First-principles data

crystal; case; functional; remark; E_a,rev (from an intermediate) [eV]; max(E_j − E_i) over all states i and later states j of the reaction path [eV]
hydroxylated (101) surface of α-cristobalite SiO2, 4.9 OH nm⁻², all single silanols; "reaction O-Mg(C5H5)* + O3 → O-Mg(C5H5O3)* (oxidant's insertion; following O-H* + MgCp2 → O-Mg(C5H5)* + CpH; the grafted Mg is bonded to one O and one OH of the surface), 1.63 nm² cell"; r2SCAN+rVV10; "not checked against measurements; a barrierless path may exist; a higher saddle may lie on the way; a spin crossing wasn't calculated; its electronic state is in doubt; one determinant describes ozone poorly; other bonds change too; the saddle covers only part of the step; the saddle may be that of another motion"; 1.25; 0.16